Computed values

At the SevenNet-l3i5 (machine-learned potential) level, Sr4PbTe3Se2 (Cm) shows a polycrystalline shear wave velocity of 1.769 km/s and a θ$_D$^el of 179.2 K. At the PBEsol level, triclinic CsLiSnBr$_5$Cl (P1) shows a polycrystalline shear wave velocity of 1.157 km/s and a θ$_D$^el of 117.1 K.